Calculated properties

Task: estimate the HSE06 hybrid DFT result for O vacancy decorated with 2 H atoms near the amorphous Al₂O₃/amorphous SiO₂ interface (1.2 angstroms inside the Al₂O₃ (amorphous) from interface 1) (remark: one site in one model; a nearby site is lower; a lower state of another sort isn't counted; includes a wider rearrangement of the stack; a lower structure may be missing; not checked against measurements).
Answer: binding energy, positive = bound, referenced to 2 separate H interstitial atoms 2.1 Å into the amorphous Al₂O₃, at EF = E_mid(a-Al₂O₃) 1.03 eV